Calculated properties

Formula, Symmetry, Functional, Result
C₄H₁₀N₄O₆, P2₁/c, r²SCAN+rVV10, mean Bader charge on carbon atoms 1.90 e; mean Bader charge on hydrogen atoms 0.53 e; mean Bader charge on oxygen atoms -1.26 e; mean Bader charge on nitrogen atoms -1.33 e
LaRh2P, Cmcm, r²SCAN, mean Bader charge on lanthanum atoms 1.54 e; mean Bader charge on rhodium atoms -0.58 e; mean Bader charge on phosphorus atoms -0.37 e
GdPdCd, P-62m, r²SCAN, mean Bader charge on gadolinium atoms 1.53 e; mean Bader charge on palladium atoms -1.27 e; mean Bader charge on cadmium atoms -0.26 e
Ag5 Br8 Li1, I4̄, r²SCAN+rVV10, mean Bader charge on lithium atoms 0.91 e; mean Bader charge on silver atoms 0.59 e; mean Bader charge on bromine atoms -0.48 e
Al1 Mn1 Zr1, Imma, r²SCAN, mean Bader charge on zirconium atoms 1.10 e; mean Bader charge on manganese atoms -0.83 e; mean Bader charge on aluminum atoms -0.27 e
V2N, Pbcn, r²SCAN, mean Bader charge on vanadium atoms 0.89 e; mean Bader charge on nitrogen atoms -1.78 e
Br4 I2 Se1 Tl2, I4/m, r²SCAN+rVV10, mean Bader charge on thallium atoms 0.70 e; mean Bader charge on selenium atoms 0.70 e; mean Bader charge on iodine atoms -0.25 e; mean Bader charge on bromine atoms -0.40 e
Y5Zn2Se2, Cmce, r²SCAN, mean Bader charge on yttrium atoms 1.49 e; mean Bader charge on zinc atoms -2.07 e; mean Bader charge on selenium atoms -1.67 e
At2 Cl3 Tl5, C2/m, r²SCAN+rVV10, mean Bader charge on thallium atoms 0.64 e; mean Bader charge on astatine atoms -0.53 e; mean Bader charge on chlorine atoms -0.72 e
Cr1 Mo3 Rh4, I4/mmm, r²SCAN, mean Bader charge on molybdenum atoms 0.67 e; mean Bader charge on chromium atoms 0.79 e; mean Bader charge on rhodium atoms -0.70 e
Bi3 Cs3 S8 Sn1, R3̄m, r²SCAN+rVV10, mean Bader charge on cesium atoms 0.81 e; mean Bader charge on bismuth atoms 1.38 e; mean Bader charge on tin atoms 1.70 e; mean Bader charge on sulfur atoms -1.03 e
C8H8ClN3S, P-1, r²SCAN+rVV10, mean Bader charge on carbon atoms 0.20 e; mean Bader charge on hydrogen atoms 0.22 e; mean Bader charge on nitrogen atoms -0.99 e; mean Bader charge on sulfur atoms -0.14 e; mean Bader charge on chlorine atoms -0.25 e
In2 O7 Rb2 Sc2, P3̄1m, r²SCAN, mean Bader charge on rubidium atoms 0.84 e; mean Bader charge on scandium atoms 2.11 e; mean Bader charge on indium atoms 1.82 e; mean Bader charge on oxygen atoms -1.36 e
Ni8 P2 Sb1, C2/m, r²SCAN, mean Bader charge on nickel atoms 0.07 e; mean Bader charge on antimony atoms 0.20 e; mean Bader charge on phosphorus atoms -0.36 e
LaNi3Si2, P63/mmc, r²SCAN, mean Bader charge on lanthanum atoms 1.47 e; mean Bader charge on nickel atoms -0.45 e; mean Bader charge on silicon atoms -0.06 e
RhPt4Cu4, I4/mmm, r²SCAN, mean Bader charge on rhodium atoms 0.08 e; mean Bader charge on platinum atoms -0.33 e; mean Bader charge on copper atoms 0.31 e
Ag4 Mn3 Te8, R3̄m, r²SCAN+rVV10, mean Bader charge on silver atoms 0.16 e; mean Bader charge on manganese atoms 0.94 e; mean Bader charge on tellurium atoms -0.43 e
cubic KAlO₂, -, r²SCAN, mean Bader charge on potassium atoms 0.87 e; mean Bader charge on aluminum atoms 2.57 e; mean Bader charge on oxygen atoms -1.72 e
K3Na2ZnF9, P-3m1, r²SCAN, mean Bader charge on potassium atoms 0.91 e; mean Bader charge on sodium atoms 0.89 e; mean Bader charge on zinc atoms 1.75 e; mean Bader charge on fluorine atoms -0.70 e
Cu4 Dy3 Ge4, Immm, r²SCAN, mean Bader charge on dysprosium atoms 1.56 e; mean Bader charge on copper atoms -0.23 e; mean Bader charge on germanium atoms -0.94 e
CsKGeF6, P312, r²SCAN, mean Bader charge on cesium atoms 0.96 e; mean Bader charge on potassium atoms 0.91 e; mean Bader charge on germanium atoms 2.79 e; mean Bader charge on fluorine atoms -0.78 e
Ir2 Ta1 Ti5, P4̄m2, r²SCAN, mean Bader charge on titanium atoms 1.05 e; mean Bader charge on tantalum atoms 0.32 e; mean Bader charge on iridium atoms -2.79 e
Cu2 Fe2 O5 S2 Sr3, I4/mmm, r²SCAN, mean Bader charge on strontium atoms 1.58 e; mean Bader charge on copper atoms 0.43 e; mean Bader charge on iron atoms 1.73 e; mean Bader charge on oxygen atoms -1.34 e; mean Bader charge on sulfur atoms -1.18 e
Ca1 O6 Pd1 Pt2, Cmmm, r²SCAN, mean Bader charge on calcium atoms 1.60 e; mean Bader charge on palladium atoms 0.95 e; mean Bader charge on platinum atoms 1.61 e; mean Bader charge on oxygen atoms -0.96 e
Ag5 Ga2 In2, C2/m, r²SCAN, mean Bader charge on silver atoms -0.19 e; mean Bader charge on indium atoms 0.34 e; mean Bader charge on gallium atoms 0.15 e
Ni1 Pt3 Zn4, I4/mmm, r²SCAN, mean Bader charge on nickel atoms -0.02 e; mean Bader charge on platinum atoms -0.76 e; mean Bader charge on zinc atoms 0.57 e
SrFe4Am3O12, Pm, r²SCAN+U, mean Bader charge on strontium atoms 1.61 e; mean Bader charge on iron atoms 1.89 e; mean Bader charge on americium atoms 2.19 e; mean Bader charge on oxygen atoms -1.31 e
C₁₈H₈BrCl₂F₃N₄, P1̄, r²SCAN+rVV10, mean Bader charge on carbon atoms 0.32 e; mean Bader charge on hydrogen atoms 0.10 e; mean Bader charge on nitrogen atoms -1.01 e; mean Bader charge on bromine atoms -0.07 e; mean Bader charge on chlorine atoms -0.20 e; mean Bader charge on fluorine atoms -0.68 e
Ca1 Nb1 Ni10, Pmmm, r²SCAN, mean Bader charge on calcium atoms 1.35 e; mean Bader charge on niobium atoms 1.42 e; mean Bader charge on nickel atoms -0.28 e
LaPd4ZnAl2, R-3m, r²SCAN, mean Bader charge on lanthanum atoms 1.56 e; mean Bader charge on palladium atoms -1.34 e; mean Bader charge on zinc atoms 0.46 e; mean Bader charge on aluminum atoms 1.66 e
Co1 Ti5, P6₃/mmc, r²SCAN, mean Bader charge on titanium atoms 0.45 e; mean Bader charge on cobalt atoms -2.18 e
TlNiUS3, Cmcm, r²SCAN, mean Bader charge on thallium atoms 0.67 e; mean Bader charge on nickel atoms 0.40 e; mean Bader charge on uranium atoms 2.02 e; mean Bader charge on sulfur atoms -1.03 e